DFT results

r2SCAN-D4/SMD//B3LYP-D4 gives the aqueous cleavage of the Si-N bond of Si(NH2)3-NHSiH3 (a cluster model of silicon nitride) by water (helped by acetic acid) (3 extra explicit H2O, [etchant] = 1 M, associative pathway) (remark: this method missed its lab check; in ωB97M-V/SMD it lies below a neighboring minimum, so is no barrier from that side) a Gibbs energy of the second transition state relative to the separated reactants (H transfer, 25 °C) of -20.2 kJ/mol.

harmonic transition-state theory on r2SCAN+rVV10//rev-vdW-DF2 gives the reaction H2* → 2 H* on Mo/Si-terminated tetragonal MoSi2(110) (remark: the same calculation in rev-vdW-DF2 missed its lab check on barriers) a log10 of the forward rate constant in s⁻¹ (200 °C) of 10.4, a log10 of the forward rate constant in s⁻¹ (300 °C) of 10.9, a log10 of the forward rate constant in s⁻¹ (400 °C) of 11.2, a log10 of the backward rate constant in s⁻¹ (300 °C, per site at unit coverages) of 11.7 and a log10 of the reaction probability per collision from the gas (300 °C) of 0.0.

LC-ωPBE-D3(BJ)/SMD//B3LYP-D4 predicts that the aqueous cleavage of the In-O bond of [In(OH)3-OSi(OH)3]⁻ (a cluster model of a silicate of In) by H2O2 (keeping its O-O bond) (3 additional explicit waters, etchant concentration 1 mol/L, via initial coordination of the entering group to the metal) (remark: this method missed its lab check; the metal has fewer neighbors than in many solids, so may react far more easily than its film; the metal may hold too few waters; ωB97M-V's barriers on metals are below measured ones; forms with a further bridge, which can be much lower, were left out) has a Gibbs energy barrier at 25 °C (largest rise from the reactants or any minimum reached first) of 36.0 kJ/mol and a log10 of the Eyring rate per bond in s⁻¹ (25 °C, 1 mol/L of etchant) of 6.5.

binary-encounter-Bethe (BEB) theory on Hartree-Fock orbitals with an ωB97M-V threshold predicts that gaseous Zr(OH)2 (name: dihydroxozirconium) (remark: not checked against measurements; its ionization threshold is unsure; Hartree-Fock's electronic state may differ from DFT's; a ground state's spin is unsure) has a total electron-impact ionization cross section at 50 eV of 8.36 Å², a total electron-impact ionization cross section at 70 eV of 8.76 Å², a total electron-impact ionization cross section at 100 eV of 8.57 Å², a total electron-impact ionization cross section at 200 eV of 6.95 Å², a total electron-impact ionization cross section at 500 eV of 4.19 Å² and a total electron-impact ionization cross section at 1000 eV of 2.57 Å².

r2SCAN on r2SCAN+rVV10 geometries predicts that a surface Ru atom (bonded to H and 9 Ru, and to C of the adsorbate; level with the adsorbate-free surface's top heavy atom; one of 2 alike) beside the adsorbed product of the step Et* → CH2=CH2* + H* (earlier: Et is adsorbed alone) on adsorbate-free Ru (0001) facet (coverage = 0.99/nm2) (remark: the product may have lower forms) has a Bader charge of Ru (ground state) of 0.03 e and a Bader charge of Ru (with the core hole, counting its charge) of -0.24 e.

RPBE + harmonic transition-state theory on rescaled rev-vdW-DF2 geometries and vibrations predicts that nitrogen in-diffusion at Rh(111) (1.8 N atoms per nm², from the lowest-energy adsorption site to the lowest-energy subsurface site at depth ≤ 2.15 Å) has a log10 of the rate constant in s⁻¹ (200 °C) of -2.4, a log10 of the rate constant in s⁻¹ (300 °C) of 0.3 and a log10 of the rate constant in s⁻¹ (400 °C) of 2.2.

HISS predicts that two H trapped at one O vacancy in amorphous In–Ga–Zn–O with an In:Ga:Zn cation ratio of 3:1:1 (averaged over sites) (remark: a learned potential made the glass; not checked against measurements) has a lowest single-hop barrier (charge 0, H moves among the metals) of 0.73 eV and a lowest single-hop barrier (charge 0, from two H on metals to one H on metal and a hydroxyl) of 1.60 eV.

r2SCAN+rVV10 predicts that the reaction [C4H9S]* + Zr(NMe2)4 → NMe2* + [C4H9S]Zr(NMe2)3 (Zr(NMe2)4 = tetrakis(dimethylamido)zirconium) at a full inhibitor layer of butanethiol (bound by BuSH → C4H9S* + ½ H2; 6.1 per nm²), less one molecule per cell, on bare (111) face of copper (A = 1.48 nm² per cell) (remark: not checked against measurements; a surface atom is drawn up, over an unknown barrier; the separated products may be too high) has a reaction energy (from the separated reactants to the separated products) of 2.29 eV.

DFT-HSE06 predicts that interstitial H atom in the vicinity of the a-SiO2/a-InGaZnO4 interface (d = 3.5 Å from interface 1 into a-InGaZnO4, bonding: 1 O (q = +1), 1 Ga (q = -1)) (remark: one site in one model; one charge is only metastable; its depth differs with its charge; this method missed its lab check; includes rebonding) has a mass-weighted displacement ΔQ between the charge states (+1/-1) of 9.2 amu^½ Å.

HSE06 ΔSCF on r2SCAN+rVV10 geometries predicts that a C atom (in C3H9Si; bonded to 3 H and Si, and to Si of the surface) of the adsorbed product of the step SiMe3(NMe2) → SiMe3* + NMe2* on bare β-Si3N4 (0001) surface (coverage = 0.67/nm2) (remark: its lab check passed, but had no case like this; the surface is metastable, as it has a lower form; the product may have lower forms) has a core-level C 1s binding energy (from the vacuum level of the adsorbate-free surface, calibrated to one measured line) of 290.44 eV.

r2SCAN+rVV10 gives the In_Ti defect at a head-to-tail 90° (101) domain wall in tetragonal PbTiO3 (defect charge -1, position (0.5, 0.5, 0.5) in the cell of the nonpolar reference structure, wall area per defect 89 Å²) (remark: not checked against measurements; the periodic cell distorts the wall's potential step; uncorrected for its images' field, which can attract the wall) a binding energy to the wall (positive if they attract) of 0.128 eV and a size of its energy difference between the two domains of 0.000 eV.

ωB97M-V//ωB97X-D3(BJ) gives the gas-phase ligand exchange InCp + AlH3 → InH + AlH2Cp (remark: not checked against measurements) a reaction enthalpy at 298 K of 76.3 kJ/mol, a Gibbs energy of reaction at 100 °C and 1 bar of 70.8 kJ/mol, a Gibbs energy of reaction at 200 °C and 1 bar of 69.6 kJ/mol, a Gibbs energy of reaction at 300 °C and 1 bar of 68.4 kJ/mol and a Gibbs energy of reaction at 400 °C and 1 bar of 67.2 kJ/mol.

LAK on r2SCAN geometries predicts that an O atom (bonded to 1 Ga and 3 Zn; 3.27 Å from the defect) at interstitial H (charge +1; as a hydroxyl; nearest metals Ga at 2.4 Å, Ga at 2.6 Å, Zn at 2.7 Å, Zn at 2.9 Å and In at 3.2 Å) in amorphous InGaZnO4 with a low mass density of 4.75 g cm⁻³ (remark: such values missed their lab check; a learned potential made the glass) has a quadrupole coupling C_Q of ¹⁷O of -2.05 MHz.

DFT-r2SCAN predicts that Te-substituted Pca2₁ ZrO2, 6.25% of cation sites (σ = 0, single SQS configuration, Zr30Te2O64) (remark: not checked against measurements) has a Hill bulk modulus of 195 GPa and a Hill shear modulus of 101 GPa.

rev-vdW-DF2 predicts that the NO/W(110) adsorption system (remark: some starts fell apart, so it may be short-lived) has a shortest bond from adsorbate N to surface W of 2.03 Å, a shortest bond from adsorbate O to surface W of 1.97 Å and a N-O bond length within the adsorbate of 1.45 Å.

DFT-r2SCAN gives a Ga atom (neighbours O at 1.83, 1.83, 1.84 and 1.88 Å; nearest metal Zn at 2.95 Å; 4.49 Å from the defect) at an O vacancy (charge +1; the missing O was bonded to 2 Ga and 1 Zn; nearest metals Zn at 1.5 Å, Ga at 1.8 Å, Ga at 3.0 Å, Ga at 3.1 Å and Ga at 3.3 Å) in amorphous gallium-zinc oxide (1:1 Ga:Zn) (remark: not checked against measurements; a learned potential made the glass; this method's Ga and In couplings were 30 to 70% too small in two measured radicals; the isotropic part lacks core polarization; this form is never the stable one in HSE06) an isotropic ⁶⁹Ga hyperfine coupling of 57.0 MHz, a principal ⁶⁹Ga hyperfine value (smallest in size) of 52.8 MHz, a principal ⁶⁹Ga hyperfine value (middle in size) of 54.0 MHz and a principal ⁶⁹Ga hyperfine value (largest in size) of 64.3 MHz.

PBE0-D3(BJ)//ωB97X-D3(BJ) gives gaseous TaMeCl3 (name: trichloro(methyl)tantalum) (remark: not checked against measurements; a ground state's spin is unsure) an adiabatic electron affinity of 1.36 eV and an anion vertical detachment energy of 1.82 eV.

LAK on r2SCAN geometries gives an In atom (bonded to 6 O; 2.42 Å from the defect) at interstitial H (charge +1; as a hydroxyl; nearest metals Zn at 2.4 Å, In at 2.4 Å, Zn at 2.5 Å, Zn at 2.7 Å and Zn at 2.7 Å) in amorphous oxide with a metal composition of In:Ga:Zn = 1:3:2 (remark: such values missed their lab check, which had only other elements; a learned potential made the glass) a quadrupole coupling C_Q of ¹¹⁵In of 263 MHz.

ωB97X-D3(BJ) predicts that gaseous C2N2⁻ (doublet, anion of: cyanogen) has a zero-point energy of 0.347 eV.

PBE0-D3(BJ) gives gaseous Fe(mmp)2 (mmp: 1-methoxy-2-methyl-2-propoxo) an energy of the triplet relative to the quintet of 55.8 kJ/mol.

r2SCAN on r2SCAN+rVV10 geometries gives a Br atom (bonded to Hf; accepting an H bond from O; one of 4 alike) of intact adsorbed HfBr4 on (101) face of alpha-cristobalite SiO2 carrying 4.9 hydroxyls per square nanometre as single silanols (coverage = 0.61/nm2) a Bader charge of Br (ground state) of -0.60 e, a Bader charge of Br (with the core hole, counting its charge) of 0.09 e, an adsorbate's gain of Bader electrons with the core hole (which overstates the charge transfer) of 0.11 and a range of the initial-state Br 3d5/2 shifts over the like atoms (highest less lowest) of 0.17 eV.

ωB97X-D3(BJ) predicts that gaseous Ni(dmap)⁺ (triplet, cation of: (1-dimethylamino-2-propoxo)nickel) has a zero-point energy of 4.757 eV.

PBE0-D3(BJ)/SMD//B3LYP-D4 predicts that the aqueous reaction H2SO4 + Ga(OH)2(NHGa(OH)2(H2O))(H2O) → S(O)2(OH)(OGa(OH)2(H2O)) + Ga(OH)2(NH2)(H2O) (undissociated solutes at 1 mol L⁻¹ in pure water, no explicit solvent molecules) (remark: checked against only a few measurements) has a Gibbs energy of reaction at 25 °C of -64.2 kJ/mol.

PBEsol on HSE06 geometries gives silver on a lattice site (Ag_Si) in silicon (charge 0, spin 1/2, about Cs symmetry, nucleus: Si with 4 Si at 2.34 to 2.36 Å, 6.73 Å from the atom with the most spin, mean of 3 alike) (remark: not the lowest state that a search found; not HSE06's ground state; may be spin-contaminated; sensitive to the k-mesh) a net spin on the atom (in its Voronoi cell) of -0.021 electrons.